transition-state theory on rev-vdW-DF2//r²SCAN+rVV10 (no better than guessing on published processes) predicts that the initial uptake of MoOF4 with no inhibitor on TiN(111) with a monolayer of O occupying the next N sites and an H:O ratio of 1:3 in that layer, versus amorphous SiO$_{2}$ with 4.1 OH per nm² (P$_{prec}$ = 10 Pa) (remark: this method missed its lab check on sticking probabilities; first steps on ideal surfaces, not a film's selectivity; one patch of a glass that a learned potential made; the slab has a lower form; this approach missed its lab check on selectivity) has a log10 of the uptake rate on oxidised TiN over that on SiO2 (250 °C) of 0.7, a log10 of the uptake rate on oxidised TiN over that on SiO2 (400 °C) of 1.5 and a log10 of the uptake rate on oxidised TiN over that on SiO2 (550 °C) of 2.0.